DFT results

crystal & space group & system & method & remark & total (electronic + ionic) dielectric constant & experiment \\
\hline
triclinic Cd$_{2}$Mg$_{3}$ZnS$_{6}$ & P1 & - & GGA-PBEsol & - & 7.9 & - \\
hexagonal BaHOCl & P6$_{3}$mc & - & GGA-PBEsol & - & 7.5 & - \\
monoclinic Ag$_{2}$B$_{2}$TeS$_{2}$Se & C2 & +1.2% biaxial strain in the (001) plane & r2SCAN meta-GGA & - & 11.6 & - \\
Mg2CdZnSe4 & Cm & - & r2SCAN meta-GGA & - & 8.1 & - \\
tetragonal LaCuOTe & P4/nmm & - & r2SCAN+D3(BJ)-ATM & - & 18.7 & - \\
tetragonal RbK4AgO2Te & P4/mmm & - & r2SCAN meta-GGA & - & 6.8 & - \\
InGaAlP3 & Pmm2 & - & GGA-PBEsol & - & 12.4 & - \\
cubic Fr$_{2}$NaGaF$_{6}$ & Fm$\bar{3}$m & - & GGA-PBEsol & - & 8.2 & - \\
LiBeP & R-3m & - & GGA-PBEsol & - & 11.7 & - \\
rhombohedral ZnSiN$_{2}$ & R3m & on the lattice of ZnGeN2 & r2SCAN meta-GGA & doubtful & 12.0 & - \\
orthorhombic Al$_{2}$Ga$_{3}$N$_{3}$O$_{3}$ & Pmm2 & - & r2SCAN meta-GGA & - & 8.6 & - \\
tetragonal Rb$_{2}$Mg$_{2}$PBi & P4mm & - & GGA-PBEsol & doubtful & 14.0 & - \\
rhombohedral Na$_{2}$SrPbCl$_{6}$ & R3 & +3.38% shear strain between [11-20] and [1-100] & GGA-PBEsol & - & 8.1 & - \\
rhombohedral Ra$_{2}$AsI & R$\bar{3}$m & -2% uniaxial strain along [11-20] & GGA-PBEsol & doubtful & 13.7 & - \\
rhombohedral LuSc$_{3}$O$_{6}$ & R3 & on the lattice of LaSc3O6 & r2SCAN meta-GGA & - & 21.9 & - \\
tetragonal Sr$_{2}$Br$_{3}$Cl & P$\bar{4}$m2 & - & GGA-PBEsol & - & 8.8 & - \\
monoclinic Ba$_{3}$Sr$_{3}$P$_{3}$I$_{2}$Cl & Cm & - & GGA-PBEsol & - & 15.8 & - \\
tetragonal Rb$_{2}$Mg$_{2}$PSb & P4mm & - & GGA-PBEsol & doubtful & 12.3 & - \\
rhombohedral TlScF$_{6}$ & R$\bar{3}$ & +3.6% uniaxial strain along [0001], other dimensions held & GGA-PBEsol & - & 8.2 & - \\
In3AlP3As & Amm2 & +2.4% biaxial strain in the (010) plane, other dimensions held & r2SCAN+D3(BJ)-ATM & doubtful & 12.7 & - \\
FrTl2NbS4 & I-42m & +1.6% uniaxial strain along [110] & GGA-PBEsol & - & 15.2 & - \\
InGaAlP2As & Cm & - & r2SCAN meta-GGA & - & 11.8 & - \\
monoclinic K$_{2}$ScSbTe$_{3}$S & Pm & -2.4% uniaxial strain along [001] & GGA-PBEsol & - & 21.6 & - \\
monoclinic KGaGeSe$_{2}$S$_{2}$ & C2 & - & r2SCAN+D3(BJ) & - & 7.7 & - \\
trigonal SrCoO$_{6}$Cl & P312 & - & GGA-PBEsol & doubtful & 13.1 & - \\
wurtzite BP & - & -3.6% uniaxial strain along [0001], other dimensions held & SOGGA11 & - & 9.6 & unstrained BP (phase not stated): static permittivity = 11 (zero frequency) \\
rhombohedral In$_{6}$WO$_{12}$ & R$\bar{3}$ & -3.6% uniaxial strain along [0001] & r2SCAN meta-GGA & - & 38.2 & - \\
CsKOsO4 & I-4 & - & GGA-PBEsol & - & 5.2 & - \\
trigonal MgCa$_{2}$F$_{6}$ & P$\bar{3}$1m & +3% uniaxial strain along [0001], other dimensions held & GGA-PBEsol & - & 7.1 & - \\
cubic K$_{2}$YO$_{6}$I & Fm$\bar{3}$m & - & GGA-PBEsol & - & 13.4 & - \\
CsTiO6Cl & P312 & - & r2SCAN meta-GGA & - & 12.4 & - \\
tetragonal Cs$_{2}$HfCl$_{4}$Br$_{2}$ & I4/mmm & - & GGA-PBEsol & - & 7.2 & - \\